crystal & space group & case & theory & remark & result \\
\hline
geikielite (magnesium titanate) & R$\bar{3}$, No. 148 & C on the O site, sublattice concentration 1/24 & PBEsol & - & substitution energy 9.2 eV \\
CHf$_{2}$Mo$_{4}$N$_{5}$ & C2, No. 5 & neutral missing Mo atom (site 2 of 2), calculated in a cell of 36 atoms & HISS & - & density of states within about 0.4 eV of the Fermi level 0.237 states/eV per atom \\
Sr2HfPbO6 & P21/c & F substituting for O (site 2 of 3), 1 in 24 & HSE06 & - & computed widest gap near the Fermi level 2.534 eV; computed gap between filled and empty levels 0.000 eV \\
Cd$_{3}$Se$_{2}$Te$_{4}$Zn$_{3}$ & P3m1, No. 156 & Ga on the Cd site (site 1 of 3), sublattice concentration 1/12 & PBEsol & - & substitution energy 0.6 eV \\
zinc metastannate(010) surface & Pnc2, No. 30 & 11.7-Å-thick slab & PBEsol & - & electron affinity 5.1 eV \\
La6RhP2S3 & C2/m & neutral La vacancy (next to 2 P, 1 Rh and 3 S), 36-atom cell, from the pure elements & HSE06 & doubtful: it includes the strain energy of another functional's geometry & formation energy 3.8 eV \\
ordered Ta$_{2}$W$_{0.5}$Mo$_{2.5}$(110) surface & P4/mmm, No. 123 & 6.8-Å-thick slab & HSE06 & - & work function 4.8 eV \\
O$_{3}$VZn(001) surface & P$\bar{1}$, No. 2 & 15.0-Å-thick slab & PBEsol & - & electron affinity 4.5 eV \\
AuCr$_{4}$GaS$_{8}$ & F$\bar{4}$3m, No. 216 & neutral missing Cr atom, calculated in a cell of 28 atoms & HSE12 & not the ground state & computed widest gap near the Fermi level 0.794 eV; computed gap between filled and empty levels 0.794 eV; net spin moment of the cell 18 μB; largest spin moment on one atom 2.988 μB \\
Ta2Rh3 & Fdd2 & (010) surface, 13.1 Å film & r2SCAN & - & mean distance to the nearest neighbour 2.546 Å; distance between the film's outermost nuclei 12.16 Å; shortest distance between two atoms 2.420 Å \\
AsGa$_{2}$N & R3m, No. 160 & neutral missing Ga atom (4-fold site), 28-atom supercell, referenced to the pure elements & LDA & doubtful: it includes the strain energy of another functional's geometry & formation energy 0.9 eV \\
A15 W3Si & Pm-3n & neutral Si vacancy, 32-atom cell & PBEsol & - & density of states within about 0.4 eV of the Fermi level 0.421 states/eV per atom \\
Hf$_{3}$S$_{2}$SeTe$_{3}$ & P31m, No. 157 & isolated sheet, 1L & HSE06+D3(BJ) & doubtful: this k-mesh is coarse for a metal & electron affinity 4.6 eV \\
Sr2ScSbO6 & P21/c & (010) surface, 11.4 Å film & HSE12s & - & computed smallest direct gap 4.153 eV \\
Ti4MoCu3 & P4/mmm & - & r2SCAN & - & density of states within about 0.4 eV of the Fermi level 0.862 states/eV per atom; spin polarisation near the Fermi level 4.74 %; largest spin moment on one atom 0.765 μB \\
RaSr3S4 & Cmmm & Na substituting for Sr (site 1 of 2), 1 in 12 & PBEsol & doubtful: the moment doesn't fit the electron count, so bands are partly filled on this k-mesh & net spin moment of the cell 0.667 μB; largest spin moment on one atom 0.110 μB \\